First-principles data

We ran HSE06 (with PBE's spin-orbit coupling added) on Mg3SbN [Pm-3m] (gap: HSE06, wavelength: 589, thickness: 500) and found that its calculated E_g^dir − E_g (with SOC) is 0.15 eV. We ran HSE06 (with PBE's spin-orbit coupling added) on chalcopyrite InGaP2 [I-42d] (gap: HSE06, wavelength: 1550, thickness: 500) and found that its calculated E_g^dir − E_g (with SOC) is 0.00 eV.